Simulation summary

With r2SCAN meta-GGA, we obtain for triclinic Ti2Sn2Te3SSe4 (space group No. 1) a volume of 33.1 Å³/atom.